First-principles data

orthorhombic MoS4W (Pmmn, no. 59) by HSE06+D3 → net magnetic moment μ 0.00 μB/atom
monoclinic Bi2O7Ti2 (P2_1, no. 4) by r2SCANh → net magnetic moment μ 0.00 μB/atom
hexagonal BCCrSc (P6_3mc, no. 186) by r²SCAN → net magnetic moment μ 0.00 μB/atom
monoclinic O4VW (Pc, no. 7) by r2SCAN+U+rVV10 → net magnetic moment μ 0.50 μB/atom
tetragonal La2O6PdTh (P4/mmm, no. 123) by r²SCAN → net magnetic moment μ 0.00 μB/atom
rhombohedral AgO3V (R3c, no. 161) by r²SCAN → net magnetic moment μ 0.00 μB/atom
schafarzikite-type O4Sb2Zn by HSE06 → net magnetic moment μ 0.00 μB/atom
orthorhombic Co3O6Y (Pnma, no. 62) by r²SCAN → net magnetic moment μ 0.00 μB/atom
Pt2Mo-type MoNi2 by OFR2 → net magnetic moment μ 0.00 μB/atom
rhombohedral Hg3Mo8Se16 (R-3m, no. 166) by r2SCAN+rVV10 → net magnetic moment μ 0.00 μB/atom
monoclinic K15NaNi8O16 (Cm, no. 8) by r2SCAN+U → net magnetic moment μ 0.00 μB/atom
orthorhombic CoCsHoSe3 (Cmcm, no. 63) by r2SCAN+rVV10 (remark: 4f moments left out) → net magnetic moment μ 0.00 μB/atom
rhombohedral LuO6Pb2Ta (R3, no. 146) by HSE06 → net magnetic moment μ 0.00 μB/atom
tetragonal Bi3In4Pb (P4mm, no. 99) by r2SCAN+rVV10 → net magnetic moment μ 0.00 μB/atom
rhombohedral BaCo3Sb4Ti2V (R3m, no. 160) by r²SCAN → net magnetic moment μ 0.00 μB/atom
orthorhombic CsGeHgK (Pnma, no. 62) by r2SCAN+rVV10 → net magnetic moment μ 0.00 μB/atom
monoclinic AlF6Mo (P2_1/c, no. 14) by r2SCAN+U+rVV10 (remark: the magnetic order is undecided) → net magnetic moment μ 0.38 μB/atom
orthorhombic Na5Sb (Pmmn, no. 59) by r²SCAN → net magnetic moment μ 0.00 μB/atom
orthorhombic CuKSe2Te2 (P2_12_12_1, no. 19) by r²SCAN → net magnetic moment μ 0.00 μB/atom
monoclinic Cs2SnTe6Zn3 (C2/c, no. 15) by r2SCAN+rVV10 → net magnetic moment μ 0.00 μB/atom
monoclinic CoO2 (C2/m, no. 12) by r2SCAN+U → net magnetic moment μ 0.00 μB/atom
L12 FeNi3 (Pm-3m) by r²SCAN → net magnetic moment μ 1.33 μB/atom [lab value: saturation moment per atom 1.22 μB (single crystal, 300 K, atomically ordered, volume magnetization)]
TiW2O6F3 (P3m1) by PBEsol → net magnetic moment μ 0.00 μB/atom
tetragonal Al5RhY (P4/mmm, no. 123) by r²SCAN → net magnetic moment μ 0.00 μB/atom